Calculated properties

- Zr4GaC3 [P63/mmc], dilute V solute: r2SCAN meta-GGA dissolution energy of vanadium -0.10 eV, heat of solution of vanadium at its solubility limit 0.53 eV, relaxation volume of the V solute -9.0 Å³
- Na2Pb3S4 [R-3m]: HSE06 hybrid DFT computed band-gap energy 1.50 eV
- Li3Sb17S27 [No. 1], (100) surface: r2SCAN+rVV10 surface energy 0.34 J m⁻²
- V3Zn [No. 223]: r2SCAN meta-GGA ρ 6.57 g/cc, energy relative to the most stable decomposition products 27 meV/atom, atomisation energy per atom 3.89 eV per atom, N(E_F) 1.12 per eV per atom
- Nb3Rh7 [C2/m]: r2SCAN meta-GGA magnetization M 0.00 Bohr magnetons per atom
- ZrSn2 [Fddd]: r2SCAN+rVV10 mean atomic volume 22.5 Å³ per atom
- Ni15InSi8O32 [No. 8]: r2SCAN+U (remark: the magnetic order is undecided) highest magnetic moment on any atom 1.71 μB, magnetisation μ_0M 0.00 T
- wurtzite ZnS [P63mc], (11-20) surface: r2SCAN meta-GGA surface energy 0.50 J m⁻²
- La3Ir2 [R-3]: DFT (PBEsol) mean atomic volume 25.6 Å³ per atom
- CaY3Ir8 [No. 160]: r2SCAN meta-GGA bulk modulus 205 GPa
- Cu2SiSeS2 [Imm2]: r2SCAN+rVV10 ρ 4.51 g/cc, energy relative to the most stable decomposition products 3 meV/atom, atomisation energy per atom 4.15 eV per atom
- tetragonal Heusler Rh2FeSn: r2SCAN meta-GGA mean atomic volume 15.0 Å³ per atom
- CaB2C6 [No. 42]: HSEsol computed direct gap E_g^dir 1.01 eV, ρ 2.20 g/cc, energy relative to the most stable decomposition products 44 meV/atom
- SrSn2O3 [No. 54]: r2SCAN+rVV10 ρ 4.59 g/cc, energy relative to the most stable decomposition products 133 meV/atom, atomisation energy per atom 4.87 eV per atom
- stannite Cu2ZnSiTe4 [I-42m]: r2SCAN meta-GGA ΔH_f -0.23 eV per atom
- CdZrBr6 [No. 163]: r2SCAN+rVV10 mean atomic volume 31.0 Å³ per atom
- La2NiSi [Amm2], (001) surface: the study of adsorption in BEEF-vdW (on RPBE's structures) BEEF-vdW ensemble spread of the H* binding energy 0.07 eV, BEEF-vdW ensemble spread of the S* binding energy 0.19 eV, BEEF-vdW ensemble uncertainty in the adsorption energy difference between H and S 0.18 eV
- Sr3AlSbO7 [No. 107]: r2SCAN meta-GGA mean atomic volume 13.1 Å³ per atom
- Ag2HgGeTe4 [No. 82]: HSE06 hybrid DFT N_v*K* for holes (HSE06) 1.2, minimum effective mass of holes over all directions at the HSE06 level 0.43 m_e, maximum effective mass of holes over all directions with the HSE06 hybrid functional 0.50 m_e, min[E_VB1(k) − E_VB2(k)] for the top two valence bands near the VBM (HSE06) 0.02 eV, assured p-type complexity factor at the HSE06 level 1.2, assured hole density-of-states effective mass (HSE06) 0.53 m_e
- BiGaO3 [R3c]: r2SCAN+rVV10 magnetization M 0.00 Bohr magnetons per atom
- LaPt2Si2 [No. 129]: r2SCAN+rVV10 ρ 10.72 g/cc, energy relative to the most stable decomposition products -83 meV/atom, atomisation energy per atom 6.41 eV per atom, N(E_F) 0.49 per eV per atom
- Be8SnSi8Sb15 [C2]: DFT (PBEsol) magnetization M 0.00 Bohr magnetons per atom
- MnCo2Ga3 [No. 164]: r2SCAN meta-GGA ρ 8.47 g/cc, energy relative to the most stable decomposition products 92 meV/atom, atomisation energy per atom 3.67 eV per atom, N(E_F) 0.39 per eV per atom
- TiWNi6 [P-6m2], (0001) surface: r2SCAN meta-GGA (remark: on the WNi3 side of (0001), with the saddle 0.72 eV below the gas) E_a(H2S(g) dissociative adsorption, r2SCAN) 0.00 eV
- Ca3Cd4Sn4 [Immm]: r2SCAN+rVV10 ΔH_f -0.46 eV per atom
- LiNbO3-type FeScO3 [No. 161]: r2SCAN meta-GGA ρ 4.57 g/cc, energy relative to the most stable decomposition products 37 meV/atom, atomisation energy per atom 6.18 eV per atom
- Be2Ge2As3P [No. 5]: r2SCAN meta-GGA ρ 4.54 g/cc, energy relative to the most stable decomposition products 3 meV/atom, atomisation energy per atom 3.68 eV per atom
- Nb2Pd3Se8 [No. 55]: r2SCAN+rVV10 shear elastic modulus 20 GPa, Young's modulus E 51 GPa
- Y2Ir2Si [No. 15]: r2SCAN meta-GGA mean atomic volume 19.7 Å³ per atom
- MnPt4Cu3 [No. 139], neutral platinum vacancy, in the platinum-rich limit: r2SCAN meta-GGA defect formation energy 1.75 eV
- MoCo [R-3m]: r2SCAN meta-GGA ΔH_f 0.10 eV per atom
- In2V2O7 [No. 12]: HSE06 hybrid DFT computed direct gap E_g^dir 1.29 eV